Computed values

[LDA] ZrNi3Be2 (Cmmm), (100) slab, without spin polarization: surface energy γ = 2.65 J/m^2
[r²SCAN with HSE06 band edges] TaB2 on CdSe(000-1) (remark: this method failed a lab check: a barrier's change between two contacts on one III–V crystal; this method failed a lab check: a barrier's change between two nitrides or other such compounds on Si or Ge): Φ_Bn = 0.493 eV, Φ_Bp = 0.922 eV
[r²SCAN+rVV10] W(110) on TiC(110) (rock salt structure): equilibrium interfacial distance d_0 = 1.49 angstrom
[r²SCAN+rVV10 with HSE06 band edges] P63/mmc Co(0001) on P-3m1 MgBr2(0001) (remark: this method failed a lab check: a barrier's change between two metals on one substrate): Φ_Bn = 1.21 eV, Φ_Bp = 4.24 eV